First-principles data

- trigonal MoWSe$_{2}$Te$_{2}$ in P3m1, No. 156: r2SCAN+D3(BJ) mass density 8.378 g/cm^3, average nearest-neighbor distance 2.599 Å, a-axis lattice constant 3.416 Å, c-axis lattice parameter 13.59 Å, mean Mo-site bond distance (CN = 6) 2.624 Å
- tetragonal ZnHgSiS$_{4}$ in I$\bar{4}$, No. 82: GGA-PBE mean atomic volume 23.4 Å3/atom